We ran HSE06 on YInO3 [Pnma] and found that its calculated smallest direct gap is 4.302 eV.
We ran HSE06 on Zn7Se4S2Te [Cm, no. 8] (applied [001]–[010] shear of +1.8%) and found that its calculated smallest direct gap is 1.861 eV, its energy relative to the unstrained cell is 0.934 meV/atom and its shear stress is 0.725 GPa.
We ran r2SCAN on BAl3P2As2 [Pmm2, no. 25] and found that its lowest optical phonon at the zone centre (negative if imaginary) is 84.83 cm⁻¹, its mean lattice thermal conductivity at 300 K is 30.05 W/(m K) and its mean lattice thermal conductivity at 300 K with a single isotope of each element is 30.16 W/(m K).
When Ca2P2O7 [C2/m, no. 12] is calculated with r2SCAN+D3(BJ) (remark: without LO-TO splitting), the highest zone-center phonon is 1115 cm⁻¹.
When wurtzite BP (+2.25% (11-20) biaxial strain, out-of-plane dimension fixed) is calculated with LDA, the lowest optical phonon at the zone centre (negative if imaginary) is 216.7 cm⁻¹.
When TiRb2Br4I2 [C2/m, no. 12] is calculated with AM05 (remark: doubtful), the hole mass (harmonic mean over directions) is 2.494 m_e.
When BeSrSbH [P3m1, no. 156] (under uniaxial strain of -3% in the [0001] direction) is calculated with PET-MAD-S 1.6 (machine-learned potential) (remark: without LO-TO splitting), the highest zone-center phonon is 1562 cm⁻¹.
When Pt2CaB2C [I4/mmm, no. 139] is calculated with r2SCAN, the density is 9.935 g/cm³, the mean distance to the nearest neighbour is 1.933 Å, the lattice constant a is 3.825 Å, the lattice constant c is 10.60 Å and the mean distance from the Ca site to its 4 nearest neighbours is 2.705 Å.
We ran r2SCAN on In2CH2 [P-3m1, no. 164] and found that its density is 4.650 g/cm³, its mean distance to the nearest neighbour is 1.849 Å, its lattice constant a is 3.526 Å, its lattice constant c is 8.079 Å and its mean distance from the H site to its 7 nearest neighbours is 3.060 Å.
When calcite CaCO3 (P = 5 GPa) is calculated with PBEsol, the calculated band gap is 5.05 eV.
We ran PBEsol on PbSn3Mo2 [Fmm2, no. 42] and found that its density of states within about 0.4 eV of the Fermi level is 0.520 states/eV per atom, its shear modulus (Hill average) is 78.61 GPa, its Young's modulus (Hill average) is 194.8 GPa, its highest zone-centre vibration of the computed cell is 213.0 cm⁻¹, its energy of mixing from MoSn2 and MoPb2 in the I4/mcm structure is 9.613 meV/atom and its Poisson's ratio (Hill average) is 0.239.
We ran r2SCAN on BaCaScTaO6 [F-43m] (remark: doubtful: the cell and its end members may not have kept one structure) and found that its energy of mixing from Ba2ScTaO6 and Ca2ScTaO6 in the Fm-3m structure is 11.93 meV/atom.
We ran vdW-DF-cx on Cu2NiGeS4 [I-4] (remark: doubtful: it includes the strain energy of another functional's geometry) and found that its formation energy is -0.40 eV per atom.
We ran HSE06 on Pt2B [P63/mmc] and found that its volume is 12.7 Å³ per atom.
We ran PBEsol on Zn2Mg2Sr [C2/m, no. 12] and found that its volume is 24.4 Å³ per atom.
When GdSbO4 [P2/c] is calculated with r2SCAN, the volume is 12.9 Å³ per atom.
We ran LDA on Cu4WHf [F-43m, no. 216] and found that its magnetic moment is 0.00 μB per atom.
We ran rVV10 on Pb2Sb2STe4 [R3m, no. 160] and found that its formation energy is -0.24 eV per atom.
We ran HISS on ScAlNAs [R3m] (on the lattice of GaAlNAs) (remark: doubtful) and found that its calculated band gap is 0.46 eV.
We ran rev-vdW-DF2 on ZrY2P3 [I4/mmm, no. 139] (biaxially strained by -1% in the (001) plane) and found that its volume is 20.5 Å³ per atom.
We ran SevenNet-0 (machine-learned potential) on Ni2Nb [Cmcm, no. 63] (biaxially strained by -0.8% in the (001) plane) and found that its volume is 13.0 Å³ per atom.
We ran r2SCAN on TaLaO4 [Cmc21, no. 36] (-3.6% (010) biaxial strain, out-of-plane dimension fixed) and found that its calculated smallest direct gap is 3.981 eV.
When MgSc2HfO6 [R-3] is calculated with WC, the calculated smallest direct gap is 4.721 eV.
When Zn4CoMn [P4/mmm, no. 123] is calculated with WC, the calculated band gap is 0.00 eV.